Computed values

With GFN1-xTB (tight binding), we obtain for Sn2Si5C4Ge3 (R3m, rhombohedral) a mean density of states in a window of roughly ±0.4 eV centred on EF of 0.228 states/eV per atom. Calculations on Ca3Ta2O3Te4 (P63, hexagonal) with vdW-DF-cx (remark: doubtful: the average over energy may be far from the value at the Fermi level itself, and can even change the other way) yield a mean density of states in a window of roughly ±0.4 eV centred on EF of 0.320 states/eV per atom. Calculations on ZrAu2 (Cmmm, orthorhombic) with WC yield a mean density of states in a window of roughly ±0.4 eV centred on EF of 0.581 states/eV per atom. With DFT (r2SCAN), we obtain for Zr2VTe4 (P-1, triclinic) a mean density of states in a window of roughly ±0.4 eV centred on EF of 0.435 states/eV per atom and a maximum atom-resolved spin moment of 2.493 Bohr magnetons.